DFT results

DFT-HSE06 gives cubic AlNiMnW (space group F-43m) (+1.5% [001]/[110] shear strain) a density of states within about 0.2 eV of the Fermi level of 0.628 states/eV per atom, a mean Fermi velocity of 4.181 10⁵ m/s, an energy relative to the unstrained cell of 1.269 meV/atom and a shear stress of 2.143 GPa. DFT-HSE06 predicts that B2 AlPt (space group Pm-3m) has a density of states within about 0.2 eV of the Fermi level of 0.274 states/eV per atom and a mean Fermi velocity of 11.33 10⁵ m/s. DFT-PBEsol gives η-Sn4Au (space group Ccce) (+1.6% biaxial strain parallel to (010), zero out-of-plane strain) a density of states within about 0.2 eV of the Fermi level of 0.469 states/eV per atom, an energy relative to the unstrained cell of 5.258 meV/atom and a mean in-plane stress, positive in tension of 2.047 GPa. DFT-HSE06 gives monoclinic ZnAuMg (space group Pm) a density of states within about 0.2 eV of the Fermi level of 0.257 states/eV per atom.